compound, space group, system, theory, result
BaSc4SnSbTe4, P2/m, -, r²SCAN, E_f -1.30 eV per atom
ScCoGa, Pnma, (100) surface, r²SCAN, surface energy γ 1.53 J/m²
Ac2Hf2O7, Fd-3m, "neutral O vacancy, O-rich", r²SCAN, formation enthalpy 7.11 eV
Ir6BeGa4Al, P21, (230) surface, r²SCAN, surface energy γ 1.97 J/m²